Simulation summary

We ran DFT-r2SCAN on Ga12PtSc4 in Im-3m, No. 229 and found that its volume is 17.0 Å³ per atom.
When Ti6P2N in C2/m, No. 12 is calculated with DFT-r2SCAN, the density is 4.85 g/cc, the E_compound − E_competing phases is 22 meV/atom, the atomization energy per atom is 5.66 eV/atom and the Fermi-level density of states is 0.69 per eV per atom.
When Ba2AcNbO6 in P21/c is calculated with HSE06 with spin-orbit coupling, the energy gap E_g from the HSE06 hybrid functional with spin–orbit interaction is 4.52 eV, the spin splitting at the top of the valence band with the HSE06 hybrid functional is 0.000 meV, the HSE06 Rashba coefficient α_R at the VBM is 0.00 eV Å, the HSE06 spin-splitting energy ΔE at the CBM is 0.000 meV, the Rashba spin-orbit coupling parameter at the bottom of the conduction band in HSE06 is 0.00 eV Å and the valence-band-edge valley splitting calculated with HSE06 is 0.000 meV.
We ran DFT-HSE06 on Sn3Sc2I8Br4 in P-1, No. 2 and found that its calculated smallest direct band-gap energy E_g,dir is 2.58 eV.